Calculated properties

Formula  Symmetry  Functional  Remark  Hole mass (harmonic mean over directions) [m_e]
tetragonal NaGaGeSe4  I-4  GAM  doubtful  1.555